Calculated properties

formula  space group  theory  result
AgXeF9  I4/m  r2SCAN+rVV10  Xe–F nearest-neighbor distance 1.85 Å; Ag–F nearest-neighbor distance 1.92 Å
orthorhombic C12H17N4O6P  Pmn21, #31  r2SCAN+rVV10  average QTAIM atomic volume of C 9.3 Å^3; average QTAIM atomic volume of H 4.1 Å^3; average QTAIM atomic volume of P 3.6 Å^3; average QTAIM atomic volume of O 18.3 Å^3; average QTAIM atomic volume of N 14.8 Å^3
orthorhombic Er5Pd2In4  Pbam, #55  r2SCAN meta-GGA  ρλ product along the least favorable axis 46.1 ×10⁻¹⁶ Ω m²
monoclinic Ba2InSbP  P21/m, #11  r2SCAN+rVV10  modulus of elasticity in shear 12.0 GPa; Young modulus 31.6 GPa; Poisson ratio (ν) 0.32; theoretical density 4.96 g cm⁻³; B 29.5 GPa; universal anisotropy index A^U 0.66
monoclinic C14H20CoSi2  P21, #4  r2SCAN+rVV10  me* 5.10 m0
monoclinic Rb2Tl3GaBr6  C2/m, #12  r2SCAN+rVV10  average QTAIM atomic volume of Rb 28.4 Å^3; average QTAIM atomic volume of Tl 33.6 Å^3; average QTAIM atomic volume of Ga 26.3 Å^3; average QTAIM atomic volume of Br 41.8 Å^3
tetragonal Pd2CuZn  P4/mmm, #123  r2SCAN meta-GGA  calculated band-gap energy 0.00 eV
Th8HfS17  C2/m  r2SCAN meta-GGA  calculated band-gap energy 0.00 eV